Simulation summary

## reaction Ru(EtCp)2* → Ru(EtCp)* + (EtCp)* on Al-terminated RuAl(100) precovered with 14.9 Al per nm², 1.61 nm² cell
r2SCAN+rVV10//rev-vdW-DF2 results
remark: the same calculation in rev-vdW-DF2 missed its lab check on clean surfaces' barriers; the barrier may be too high, as the path starts above the reactants' lowest state; the layer is metastable; the path may rise further; only an estimate, as no saddle converged
activation energy (E_a) relative to the adsorbed reactant state: 2.61 eV
transition-state energy referenced to the vapour-phase reactant: 1.66 eV